Calculated properties

* Pb3CdTe4 in R-3m, No. 166: DFT-PBEsol bulk modulus 48 GPa
* Zr2Ta2C3 in C2/m, No. 12, [001]–[010] shear strain: +4.5%: DFT-r2SCAN mean distance to the nearest neighbour 2.191 Å, shortest distance from Ta to its first shell of neighbours 2.145 Å, longest distance from Ta to its first shell of neighbours 2.204 Å
* Ba2BiH in P4/nmm, No. 129: PET-OMat-S (machine-learned potential) bulk modulus 27 GPa
* Cd5ZnS4Te2 in P3m1: GAM lowest optical phonon at the zone centre (negative if imaginary) 19.63 cm⁻¹
* Ta2Nb2SiC2 in R3m, R3m order with 14% unlike pairs: DFT-PBEsol volume 14 Å³/atom
* MgRhSi2 in P21/m, No. 11: DFT-PBEsol volume 16 Å³/atom
* Mn2Li3Au3 in Pmmm, No. 47: MACE-MPA-0 (machine-learned potential) (remark: not the ground state) energy of formation -0.2 eV/atom
* BeCd3S2Se2 in R3m, No. 160: PET-OMAD-S (machine-learned potential) elastic constant C44 16.20 GPa, Poisson's ratio (Hill average) 0.379, longitudinal speed of sound in a polycrystal 3.978 km/s, transverse speed of sound in a polycrystal 1.755 km/s, elastic Debye temperature 205.6 K